Pd2Si [P-62m], Si-site Co, most stable of the symmetry-inequivalent sites, chemical-potential limits from the pure elements or the onset of spontaneous vacancies, other compounds neglected / RPBE on r2SCAN geometries (remark: not checked against measurements) / defect formation energy of dissolved Co, Pd-rich chemical potentials, bulk Co reference 0.25 eV / defect formation energy of dissolved Co, Si-rich chemical potentials, bulk Co reference 2.24 eV
NbSi2 [P6222], Si-site Sb, chemical-potential range limited by precipitation of the pure elements or by vacancies forming spontaneously, without other compounds as competing phases / PBEsol on r2SCAN geometries (remark: not checked against measurements) / defect formation energy of dissolved Sb, Nb-rich chemical potentials, bulk Sb reference 0.52 eV / defect formation energy of dissolved Sb, Si-rich chemical potentials, bulk Sb reference 1.51 eV
Ti2N [P42/mnm], N-site Rh / PBEsol on r2SCAN geometries (remark: not checked against measurements) / Rh impurity formation energy, referenced to bulk Rh and N2 7.14 eV